First-principles data

Zr3MnCo7Ir (R3m) | r²SCAN | V_zz(Ir): -14.4 ×10²¹ V/m² | asymmetry parameter of the electric field gradient at Ir: 0.00
SrBe2N2 (I4/mcm), Mn atom occupying a Be lattice site (Mn_Be), optimal growth conditions for forming the defect | r²SCAN with HSE06 band edges (remark: further charges may be stable) | E_form at the VBM (q = +3): -0.50 eV | E_form at the VBM (q = +2): -0.87 eV | E_form at the VBM (q = +1): -0.02 eV
RhPt4Cu7 (P-3m1) | r²SCAN + spin-orbit coupling | MCA constant: -0.35 MJ/m³ | anisotropy energy E_ani: -0.34 meV per magnetic atom
cesium hexafluoroosmate(IV) (Cs2OsF6) (I4/mmm) | r²SCAN | abs(C_Q) for Os: 784 MHz | Os NQR frequency ν_NQR (highest line): 392 MHz
RaFeAsO (P4/nmm) | r²SCAN | n(Fe 3d) per atom summed over filled states: 6.6 | mean energy of the filled iron 3d states measured from the Fermi level: -3.28 eV | n(As 4s) per atom summed over filled states: 1.8 | mean energy of the filled arsenic 4s states measured from the Fermi level: -11.13 eV | n(As 4p) per atom summed over filled states: 4.1 | mean energy of the filled arsenic 4p states measured from the Fermi level: -2.97 eV
Mg2CrWO6 (P1) | r²SCAN+U | 1D u_rms(Mg) at 298 K: 0.071 Å | 1D u_rms(Cr) at 298 K: 0.054 Å | 1D u_rms(W) at 298 K: 0.051 Å | 1D u_rms(O) at 298 K: 0.069 Å
Cu3Au(111) on lithium niobate-type LiTaO3(11−20) | r²SCAN+rVV10 with HSE06 band edges | electron Schottky barrier: 1.35 eV
Yb3Pt3TlPb2 (Amm2) | r²SCAN | density of states at the Fermi level with spin-orbit coupling: 1.58 per eV per atom
Pd8PtSb2 (C2/m) | r²SCAN | V_zz(Pt): -2.68 ×10²¹ V/m² | asymmetry parameter of the electric field gradient at Pt: 0.81
BaSrAuGe3 (Fmmm), 197Au Mössbauer spectroscopy | r²SCAN | Au Mössbauer ΔE_Q: 3.21 mm/s | V_zz(Au): 30.3 ×10²¹ V/m² | asymmetry parameter of the electric field gradient at Au: 0.05
MgPd5Pt2 (Pbam) | r²SCAN | V_zz(Pt): -1.26 ×10²¹ V/m² | asymmetry parameter of the electric field gradient at Pt: 0.70
FeRh12Pt3 (P4/mmm) | r²SCAN + spin-orbit coupling | MCA constant: 0.82 MJ/m³ | anisotropy energy E_ani: 1.1 meV per magnetic atom
Ba2Ir2Sn2B (C2/m) | r²SCAN | V_zz(Ir): 4.63 ×10²¹ V/m² | asymmetry parameter of the electric field gradient at Ir: 0.23
VCr3 (Cmcm) | r²SCAN (remark: may be wrong, to judge by measurements) | Curie point temperature: 2600 K | T_MF: 3660 K | paramagnetic Curie–Weiss temperature: -6170 K | width of the magnon spectrum: 850 meV | stiffness constant D in the magnon dispersion E = Dq²: 11200 meV Å² | micromagnetic exchange stiffness: 49 pJ/m
SrBiS2F (P4/nmm) | HSE06 + spin-orbit coupling | undoped conductivity σ divided by scattering time τ at 300 K: 1.4e-05 ×10¹⁸ per Ω m s
La3IrGa3Sn2 (P-62m), 193Ir Mössbauer spectrum | r²SCAN | Ir Mössbauer ΔE_Q: 0.32 mm/s | V_zz(Ir): 2.09 ×10²¹ V/m² | asymmetry parameter of the electric field gradient at Ir: 0.00